formula & space group & functional & remark & result \\
\hline
orthorhombic Cr1 F1 Fe2 Ni3 O7 & No. 74 & r2SCAN+U & - & maximum local moment m$_{max}$ 3.74 μB; μ_0M_s 0.00 T; E(lowest non-FM order) − E(FM) -127 meV per magnetic atom \\
trigonal Al1 Fe2 Sb1 & No. 156 & r2SCAN+rVV10 & the magnetic order is undecided & maximum local moment m$_{max}$ 2.69 μB; μ_0M_s 0.00 T; magnitude of the spin polarisation P at the Fermi energy 0.00 %; E(lowest non-FM order) − E(FM) -1 meV per magnetic atom \\
tetragonal Cs3 N2 Pr1 & No. 113 & r2SCAN & 4f moments left out; the magnetic order is undecided & maximum local moment m$_{max}$ 0.15 μB; μ_0M_s 0.01 T; magnitude of the spin polarisation P at the Fermi energy 20 % \\
orthorhombic Hf2 Mn1 N5 Ta1 & No. 63 & r2SCAN & - & maximum local moment m$_{max}$ 3.39 μB; μ_0M_s 0.00 T; magnitude of the spin polarisation P at the Fermi energy 0.00 %; E(lowest non-FM order) − E(FM) -5 meV per magnetic atom \\